We ran one-shot HSE06 on r2SCAN+rVV10 orbitals and geometries on an unsupported 6-cation-layer Hf₀.₅Zr₀.₅O₂ (100) slab cleaved from the antipolar Pbca phase (indices based on a 10.0 × 5.2 × 5.1 Å unit cell, layered Hf/Zr ordering, 3 adsorbed H₂O per face, 27 Å² surface cell) (remark: not checked against measurements) and found that its relative energy (references: bulk monoclinic P21/c and free H₂O, 0 K) is -29.5 meV per cation.